Computed values

Compound	Space group	System	Method	Remark	Square-wire resistivity at 295 K and 5 nm linewidth [uOhm cm]	Square-wire resistivity at 295 K and 10 nm linewidth [uOhm cm]	Square-wire resistivity at 295 K and 20 nm linewidth [uOhm cm]
L12 ScIr3	Pm-3m	(001) top surface, current in that plane and perpendicular to [100], single crystal with fully diffuse surfaces	r²SCAN + a Boltzmann size-effect model	not checked against measurements; its bulk resistivity comes from a calculation that missed its lab check	36.1	28.6	24.8